Computed values

Task: estimate the LAK on r²SCAN geometries result for an In atom (bonded to 6 O at 2.06 to 2.31 Å) in a-InGaZnO (In:Ga:Zn = 3:1:2) (defect-free quenched configuration #6) (remark: such values missed their lab check, which had only other elements; a learned potential made the glass).
Answer: quadrupole coupling constant C_Q of ¹¹⁵In -190 MHz

Q: What does RPBE//rev-vdW-DF2 give for cyclo-CCHCHCHCH adsorbed on Mo(111) (remark: the same calculation in rev-vdW-DF2 missed its lab check)?
A: The ΔE<sub>form</sub> (ref. CH<sub>4</sub>(g) and H<sub>2</sub>(g)) is 5.73 eV.

Q: What does ωB97M-V//ωB97X-D3(BJ) give for the gas-phase dissociation CH2FI⁻ (in loosely held pieces) → CH2F + I⁻ (remark: not checked against measurements)?
A: The dissociation energy (T = 0 K) is 0.26 eV.

Task: estimate the HSE result for one F atom replacing one O atom in amorphous In-Ga oxide (In:Ga atomic ratio 1:2) (at an O site originally bonded to Ga at 1.79 Å, Ga at 1.83 Å, Fermi level at the conduction band minimum, against ½F2 and ½O2) (remark: a learned potential made the glass; not checked against measurements; one site in one model).
Answer: formation energy in charge state +1 -0.50 eV and formation energy in charge state -1 -0.53 eV

Task: estimate the rev-vdW-DF2 result for SiH2Br adsorbed on Si-terminated ZrSi2(021) (axes c < a < b).
Answer: nearest-neighbour distance from adsorbate Si to surface Si 2.32 Å, shortest Si–Zr bond length between adsorbate and surface 2.99 Å, shortest H–Zr bond length between adsorbate and surface 2.15 Å, longest silicon-hydrogen bond length in the adsorbate 1.56 Å and silicon–bromine bond length in the adsorbate 2.24 Å

Task: estimate the r²SCAN+rVV10 result for a C atom (in C4H12NO3Si; bonded to 3 H and Si; one of 2 alike) of the adsorbed product of the step O-SiMe2(NMe2)* + O3 → O-SiMe2(NMeCH2-OOOH)* (earlier: SiMe2(NMe2)2 binds at O-H and loses NMe2 as HNMe2) on α-cristobalite SiO2(101) with 4.9 single silanols per nm² (coverage 0.61 per nm²) (remark: the product may have lower forms).
Answer: bond distance R(C–H) 1.09 Å, bond distance R(C–Si) 1.85 Å and height above the topmost non-hydrogen atom of the adsorbate-free surface 1.8 Å

Task: estimate the r²SCAN result for the asymmetric 33° grain boundary (-1 -4 5 14)/(-1 -5 6 13) in hcp Ru.
Answer: radius of the largest empty sphere, measured to the nearest nucleus 2.21 Å

Q: What does PBEsol at r²SCAN's lattice give for Mg on Si's site next to Mg on Si's site in β-Si3N4 (space group P63/m) (charge -2, C1 symmetry, local vibrational mode: the 2nd highest of 2 found about its light atoms, mostly of atoms other than the defect's Mg) (remark: the defect has a further local mode, which wasn't calculated; further local modes may be missing)?
A: The harmonic wavenumber is 1183 cm-1.

Task: estimate the PBEsol on rescaled r²SCAN geometries result for an unsupported (111) film with a thickness of 0.94 nm, made of Al<sub>3</sub>Sc (scandium trialuminide) (space group Pm-3m, #221) (4-layer slab at 300 K, current in the [1-21] direction) (remark: not checked against measurements).
Answer: ballistic conductance per unit width G/W 6.28 G₀/nm, specific ballistic conductance G<sub>b</sub>/A 0.517 ×10¹⁵ S/m², conductance per unit cross section relative to bulk in the ballistic limit 0.912 and relative conductivity σ/σ<sub>bulk</sub> (constant-τ approximation, same τ for both) 0.435

Task: estimate the ωB97M-V/SMD//B3LYP-D4 result for the scission by aqueous HF<sub>2</sub>⁻ of the Zr–N bond in a ZrF<sub>3</sub>-NHZr(OH)<sub>3</sub> cluster modeling the oxidized surface of zirconium nitride (+3 explicit H₂O, c(etchant) = 1 mol/L, metal first coordinates the entering group, alternative to the most favorable path found) (remark: this method missed its lab check; the metal has fewer neighbors than in many solids, so may react far more easily than its film; the metal may hold too few waters; ωB97M-V's barriers on metals are below measured ones; forms with a further bridge, which can be much lower, were left out).
Answer: Gibbs energy of activation at 25 °C taken as the largest increase from the reactants or any preceding minimum 97.0 kJ/mol

Q: What does LAK on r²SCAN geometries give for a Zn atom (neighbours O at 1.92, 1.92, 2.02 and 2.32 Å; nearest metal Ga at 2.87 Å; 2.09 Å from the defect) at an O vacancy (charge +1; the missing O was bonded to 4 Zn; nearest metals Zn at 1.7 Å, Zn at 2.1 Å, Zn at 2.1 Å, Zn at 2.6 Å and Zn at 3.2 Å) in amorphous oxide of Ga and Zn in the atomic ratio 1:2 (remark: not checked against measurements; a learned potential made the glass; the isotropic part lacks core polarization; this form is never the stable one in HSE06)?
A: The isotropic ⁶⁷Zn hyperfine coupling constant is 2.9 MHz, the smallest-magnitude principal value of the ⁶⁷Zn hyperfine tensor is 2.5 MHz, the principal ⁶⁷Zn HFCC (middle in magnitude) is -3.0 MHz and the largest-magnitude principal component of the zinc-67 hyperfine interaction is 9.2 MHz.

Task: estimate the rev-vdW-DF2 result for ethyl mercaptan (C2H5SH) on a bare (110)-oriented NiAl substrate (molecular adsorbate, areal density 1.08 nm⁻²).
Answer: shortest bond from adsorbate S to surface Ni 2.27 Å

Task: estimate the r²SCAN result for Ti at the coincidence interface of Ru(0001) with Ta-terminated WC-type TaN(0001) (one solute atom per 1.01 nm², matched at 16:13 surface cells, rotated by 13.9°, TaN strained by 2.2% and 2.2%) (remark: this method missed its lab check; an idealized interface, with no sites tried inside the TaN; the host has moments that may be an artifact; the conductor would break within itself first).
Answer: Rice-Wang embrittlement energy per solute atom, signed negative for embrittlers and positive for cohesion enhancers, solute ending up on the Ru fracture surface -0.39 eV and segregation-induced change in ideal work of fracture per unit area, solute ending up on the Ru fracture surface -0.06 J m-2

Task: estimate the B2GP-PLYP-D3(BJ)//ωB97X-D3(BJ) result for gaseous Zr(OEt)3 (name: triethoxozirconium) (remark: not checked against measurements).
Answer: vertical ionization energy 5.90 eV, first adiabatic ionization energy 5.67 eV, VEA 0.25 eV, EA_adiab 0.30 eV and vertical photodetachment energy of the anion 0.32 eV

Task: estimate the r²SCAN+rVV10 result for t-Hf<sub>0.5</sub>Zr<sub>0.5</sub>O<sub>2</sub>:Er (P42/nmc) with 18.8% Er on the cation sublattice and 4.69% charge-compensating V_O on the O sublattice (relaxed lattice parameters and positions (zero stress), one Hf<sub>13</sub>Zr<sub>13</sub>Er<sub>6</sub>O<sub>61</sub> SQS, no configurational averaging) (remark: the tetragonal cell is distorted, and is tetragonal only on average; nearer to cubic than to tetragonal).
Answer: Born effective charge Z* of Er (average) 3.94 e, Born effective charge Z* of Hf (average) 5.24 e, Born effective charge Z* of Zr (average) 5.34 e and Born effective charge Z* of O (average) -2.64 e

Q: What does ωB97M-V/SMD//B3LYP-D4 give for HF<sub>2</sub>⁻-induced splitting of Si(OH)F<sub>2</sub>-OSiH<sub>3</sub> (SiO<sub>2</sub> model cluster) at its Si–O bond under aqueous conditions (2 additional explicit water molecules, 1 M etchant, associative mechanism) (remark: this method missed its lab check)?
A: The Gibbs energy of activation at 25 °C taken as the largest increase from the reactants or any preceding minimum is 39.4 kJ/mol and the log10 of the per-bond transition state theory rate in s⁻¹ at 25 °C in 1 M etchant is 5.9.

Q: What does ωB97M-V//PBE0-D3(BJ) give for gaseous MoEt5?
A: The ground-spin-state multiplicity is 2.

Q: What does scalar-relativistic CCSD(T) give for a free pair of neutral zinc and rhenium atoms (lowest-energy state found, with respect to the isolated atoms) (remark: not checked against measurements; lacks spin-orbit coupling, which matters here; less sure, as one determinant describes the pair poorly)?
A: The interatomic potential energy U(r) at r = 1.4 Å is 29.37 eV and the interatomic potential energy U(r) at r = 1.5 Å is 19.67 eV.

Task: estimate the r²SCAN + dilute-defect thermodynamics with r²SCAN vibrations result for interstitial Zr in Al<sub>3</sub>Zr (zirconium trialuminide) (space group I4/mmm, #139) (D0_23 structure, lowest-energy non-dumbbell interstitial found, in an open site) (remark: not checked against measurements).
Answer: log10 of the equilibrium defect concentration per lattice site at 400 °C in the stoichiometric crystal -26.3, log10 of the equilibrium defect concentration per lattice site at 400 °C with 0.2 at.% excess Al -34.9 and log10 of the equilibrium defect concentration per lattice site at 400 °C with 0.2 at.% excess Zr -19.3

Q: What does r²SCAN+rVV10 give for the 180° domain wall on the (10-10) plane in wurtzite Al<sub>0.833</sub>Sc<sub>0.083</sub>B<sub>0.083</sub>N (IDB* zigzag wall, one random alloy configuration, 216-site supercell)?
A: The a<sub>single</sub>-domain is 3.115 Å and the c-axis lattice constant of the single-domain state is 4.917 Å.

Task: estimate the r²SCAN with HSE06 band edges result for In substituting for Al in Al<sub>7</sub>BN<sub>8</sub> (space group Cm, #8) (chemically ordered alloy, 4b site, 4 N neighbors, mean bond length 1.90 Å) (remark: the carriers may be the host's own; a charge may not be stable; such peaks were too low in GaN).
Answer: peak emission energy E<sub>em</sub> for hole capture at charge -1 (if radiative) 3.60 eV

Task: estimate the r²SCAN+rVV10 result for interstitial H inside the layer in free-standing monolayer InSe (remark: such values missed their lab check).
Answer: (+/-) defect level above the top of the valence band 1.32 eV, (+/-) defect level below the bottom of the conduction band 0.75 eV and ε(+1/-1) vs. vacuum -4.95 eV

Q: What does PBEsol on r²SCAN geometries give for an Ag interstitial in WSi<sub>2</sub> (tungsten silicide) (space group I4/mmm, #139) (remark: not checked against measurements; may not be converged with the cell's size)?
A: The E<sub>sol</sub>(Ag) vs. bulk Ag is 6.90 eV.

Q: What does harmonic transition-state theory on rev-vdW-DF2 give for the dissociation of adsorbed CH<sub>3</sub>C(O)O into adsorbed CH<sub>2</sub>C(O)O and H on O-precovered Ir(111) (9.7 O atoms per nm²) (lateral cell area: 1.03 nm²) (remark: this method missed its lab check on clean surfaces' barriers; the layer rearranges into a higher form than its reference, and a lower one may exist; the barrier may be too high, as the path starts above the reactants' lowest state; the search may have missed a lower arrangement of the layer)?
A: The 200 °C forward rate constant, log10(k/s⁻¹) is -7.8, the 300 °C forward rate constant, log10(k/s⁻¹) is -4.4, the 400 °C forward rate constant, log10(k/s⁻¹) is -2.0 and the log10(k<sub>rev</sub>/s⁻¹) at 300 °C, per site at unit coverages is 7.2.